First-principles data

According to PBEsol, ordered Ba<sub>0.2</sub>Sr<sub>0.8</sub>Te (C2/m) (remark: doubtful) has an average electron effective mass of 0.34 m_0.
At the PBEsol level, ordered BaAs<sub>0.25</sub>P<sub>2.75</sub> (P1) (remark: doubtful) shows an average electron effective mass of 0.70 m_0.
According to BLYP, Ba3Hf2SnO9 (P-3m1) has an average electron effective mass of 0.74 m_0.
According to AM05, Li<sub>2</sub>GeN<sub>2</sub> (I4/mmm) has an average electron effective mass of 0.46 m_0.
According to HSE06, AlGa<sub>5</sub>As<sub>4</sub>Sb<sub>2</sub> (Pmm2) has an average electron effective mass of 0.07 m_0.
According to mBEEF, In<sub>4</sub>Ba<sub>3</sub>O<sub>9</sub> (R3) has an average electron effective mass of 0.29 m_0.
According to r2SCAN, PbSn2ZnSe2S2 (Cm) has an average electron effective mass of 0.42 m_0.
According to HSEsol, WPbCa<sub>2</sub>O<sub>6</sub> (C2/m) has an average electron effective mass of 0.47 m_0.